Computed values

* ZrRb2ClI4Br (I4mm, tetragonal): PET-MAD-S 1.6 (machine-learned potential) highest zone-centre vibration of the computed cell 316.4 cm⁻¹
* ordered CdS0.2Te0.8 (Imm2, orthorhombic): r2SCAN density 5.554 g/cm³, mean distance to the nearest neighbour 2.722 Å, lattice constant a 4.540 Å, lattice constant b 22.77 Å, lattice constant c 6.390 Å, mean distance from the Cd site to its 4 nearest neighbours 2.783 Å
* GaAgZr2 (P4/mmm, tetragonal): HISS (remark: without LO-TO splitting) highest zone-center phonon frequency 218 cm⁻¹
* ScTiAl4 (F-43m): RPA@r²SCAN formation energy -0.42 eV per atom
* GaInCu2S4 (I-4, tetragonal), uniaxial [110] strain of +1.5%: PBEsol (remark: without LO-TO splitting) highest zone-center phonon frequency 336 cm⁻¹
* In6PSb4As (C2): r2SCAN volume 32.3 Å³ per atom
* GaPdLa (P-6m2, hexagonal): MACE-MPA-0 (machine-learned potential) volume 23.2 Å³ per atom
* Bi2O2Se (I4/mmm, tetragonal): r2SCAN bulk modulus 87 GPa
* Zn3Ca2STe4 (R3m, rhombohedral): r2SCAN lowest optical phonon at the zone centre (negative if imaginary) 16.92 cm⁻¹, mean electronic relative permittivity 6.060, long-wavelength refractive index (mean over directions) 2.462
* orthorhombic CuSrO2, (010) plane strained biaxially by -3%: HSE06 volume 13.8 Å³ per atom
* L12 TiIr3 (Pm-3m): SCAN calculated band gap 0.00 eV
* Nb4Si3GeTe4 (I-42m, tetragonal): rVV10 bulk modulus 55 GPa
* ordered ScP0.25As0.75 (Cmmm, orthorhombic), uniaxial [010] strain of +1.5%: PET-OMat-S (machine-learned potential) lowest optical phonon at the zone centre (negative if imaginary) 110.0 cm⁻¹
* thortveitite (Sc2Si2O7) (C2/m, monoclinic), (100) plane strained biaxially by -3%: r²SCAN+D3(BJ)-ATM (remark: without LO-TO splitting) highest zone-center phonon frequency 1160 cm⁻¹
* ZrSi (Fm-3m, cubic): r2SCAN bulk modulus 116 GPa
* MgTiAuCu (F-43m): rVV10 elastic constant C44 70.28 GPa, Poisson's ratio (Hill average) 0.332, longitudinal speed of sound in a polycrystal 4.414 km/s, transverse speed of sound in a polycrystal 2.215 km/s, elastic Debye temperature 290.9 K
* HgMg3Se2Te2 (P3m1, trigonal), fixed Cd3HgSe2Te2 cell: PBEsol (remark: without LO-TO splitting) highest zone-center phonon frequency 282 cm⁻¹
* K2SnGeTe4 (Fmm2): PBEsol (remark: doubtful: the gap is so narrow that the bands may be inverted) mean electron effective mass 0.17 electron masses
* LaGeN2F (Cmcm), -0.8% uniaxial strain along [100]: HSE06 calculated smallest direct gap 2.625 eV, energy relative to the unstrained cell 0.393 meV/atom, uniaxial stress, positive in tension -0.991 GPa
* Ca3MoO6 (R3): r2SCAN (remark: without LO-TO splitting) highest zone-center phonon frequency 774 cm⁻¹
* CaBaGe4O10 (P1, triclinic): r2SCAN mean electronic relative permittivity 3.679, long-wavelength refractive index (mean over directions) 1.918
* IrTiSr (P4/nmm, tetragonal): PET-OMAD-S (machine-learned potential) (remark: doubtful: it relaxed to a cell whose proportions differ from the given one's by over 8%) volume 23.9 Å³ per atom
* Bi3Cd2Ba4As (Cm, monoclinic): r2SCAN highest zone-centre vibration of the computed cell 142.9 cm⁻¹, energy of mixing from Ba2CdBi2 and Ba2CdAs2 in the Cmc21 structure 7.788 meV/atom
* YLaO2F2 (P4mm, tetragonal): HSE06+BSE (remark: doubtful) binding energy of the lowest direct exciton 1.063 eV, energy of the lowest bright exciton 5.149 eV, refractive index at 589 nm with excitons 1.900